r²SCAN+D3(BJ) gives hexagonal NbWO$_4$ (#187) (+1% biaxial strain in the (0001) plane) a density of states within about 0.2 eV of the Fermi energy of 0.416 states/eV per atom.

PW91 gives TaMoN (P3m1) a density of states within about 0.2 eV of the Fermi energy of 0.618 states/eV per atom and a Fermi-surface average of v$_F$ of 5.529 10⁵ m/s.

DFT (PBE) predicts that hexagonal IrCoGe (#194) has a density of states within about 0.2 eV of the Fermi energy of 0.691 states/eV per atom.

PBE+D3(BJ) gives BiVSe4 (P-6m2) a density of states within about 0.2 eV of the Fermi energy of 0.541 states/eV per atom, a spin polarization near E$_F$ of -7.20 % and a largest local magnetic moment (spin contribution) of 0.995 μ_B.